First-principles data

Crystal & Space group & Theory & Result \\
\hline
SrCa$_2$Zn$_3$ & P4/mmm & DFT-r2SCAN & unscreened Drude plasma energy 5.40 eV; minimum unscreened ħω_p over polarizations 4.84 eV; energy of the lowest plasmon mode 9.53 eV; localised surface plasmon Q factor (−ε$_1$/ε$_2$) for 633 nm light 0.47; solar absorptance α$_s$ (opaque) 31 %; VLT (10 nm film) 39 % \\
RbGaAl$_2$Br$_8$ & R$\bar{3}$ & r2SCAN+rVV10 & conduction-band effective mass parallel to the ab plane 0.44 m_0; effective electron mass in the c direction 0.94 m_0 \\
CsSrCuBr$_4$ & P2$_1$/m & r2SCAN + SOC & VB spin splitting 0.00 meV; spin-splitting coefficient α$_{VB}$ 0.00 eV Å; spin splitting of the conduction band 0.00 meV; conduction-band spin-splitting coefficient α 0.00 eV Å \\
MnCu$_4$Zn$_3$ & R$\bar{3}$m & DFT-r2SCAN & net spin moment 0.00 μB/atom \\
CsIn$_2$PuBr$_6$ & P1 & r2SCAN+U & Pu–Br nearest-neighbor distance 2.86 Å; In–Br nearest-neighbor distance 3.03 Å; Cs–Br nearest-neighbor distance 3.54 Å \\
Ba(OH)I·4H$_2$O & P$\bar{1}$ & r2SCAN+rVV10 & Pugh's ductility index (B/G) 3.10; longitudinal sound velocity v$_L$ 3.63 km s⁻¹; shear wave velocity 1.72 km s⁻¹; Debye-averaged speed of sound 1.94 km s⁻¹; T$_D$ 252 K; minimum lattice thermal conductivity 0.75 W/(m·K) \\
TiMn$_2$Ir$_3$ & Cmmm & DFT-r2SCAN & Ti 3d electron count per atom (filled states) 2.8; centroid of the occupied Ti 3d PDOS (E$_F$ = 0) -3.07 eV; Mn 3d electron count per atom (filled states) 5.5; centroid of the occupied Mn 3d PDOS (E$_F$ = 0) -2.83 eV; Ir 5d electron count per atom (filled states) 8.1; centroid of the occupied Ir 5d PDOS (E$_F$ = 0) -3.20 eV \\
AgRuF$_5$ & C2/c & DFT-r2SCAN & volumetric mass density 4.70 g/cc \\